crystal, symmetry, system, functional, remark, ΔE_sub [eV]
stannite Cu2MnSnS4, -, "Ni replacing Cu, sublattice concentration 1/8", SevenNet-l3i5 (machine-learned potential), -, 0.25
InGaZnO4, R3m, "Mg substituting for Zn, 1 in 4", LDA, doubtful: it includes the strain energy of another functional's geometry, -2.62
Sn3Ge3N8, Pm, "Ga replacing Sn (site 2 of 3), sublattice concentration 1/6", PET-OMAD-S (machine-learned potential), -, -0.56
Pt3Se4Te2, P3m1, "As substituting for Te (site 1 of 2), 1 in 8", PBE, doubtful: it includes the strain energy of another functional's geometry, 0.19
α′-FeCo, -, "Al replacing Fe, sublattice concentration 1/16", PBEsol, -, -1.22
AsSb3STe2Se3, Cm, "Ti replacing Sb (next to 2 S, 2 Se and 1 Te), sublattice concentration 1/9", LDA, doubtful: it includes the strain energy of another functional's geometry, -1.55
LaYAl2O6, R32, "Cd replacing Al, sublattice concentration 1/8", PBEsol, -, 8.17
2H-ZnS, -, "Br replacing S, sublattice concentration 1/18", PBE, -, 1.91
Y2Sc2AlN5, R3m, "Sr substituting for Y (site 1 of 2), 1 in 6", PBEsol, -, 3.93
Mg4AlSb, R-3m, "Pb substituting for Mg (10-fold site), 1 in 16", r²SCAN, doubtful: it includes the strain energy of another functional's geometry, 0.50
BaAgBi, P6_3/mmc, "Sr replacing Ba, sublattice concentration 1/8", r2SCAN+D4, -, 0.28
HfSiO4, Cmmm, "Sc replacing Hf, sublattice concentration 1/4", PET-OMAD-S (machine-learned potential), -, 1.96
NbMoS4, P-6m2, "Ti replacing Nb, sublattice concentration 1/4", PET-OMat-S (machine-learned potential), doubtful: it includes the strain energy of another functional's geometry, -0.25
YZnGaO4, R3m, "In replacing Zn, sublattice concentration 1/4", MACE-MPA-0 (machine-learned potential), -, 0.12
La2PbS4, I-42d, "Al replacing Pb, sublattice concentration 1/4", MACE-MPA-0 (machine-learned potential), -, -0.53
rhombohedral In2O3, -, "Hg replacing In, sublattice concentration 1/12", PET-OMat-S (machine-learned potential), -, 4.40